DFT results

bare W(110), surface W atom (bonded to 10 W, and to C and Al of the adsorbate; 0.1 Å above the adsorbate-free surface's top heavy atom; one of 2 alike) beside intact adsorbed AlEt3, coverage 0.88 per nm² by r2SCAN+rVV10 (remark: at best metastable, as a reacted form is lower) -> d_min(W–W) 2.73 Å, longest W-W bond distance 3.20 Å, bond length between surface W and adsorbate C 2.44 Å, bond length between surface W and adsorbate Al 2.63 Å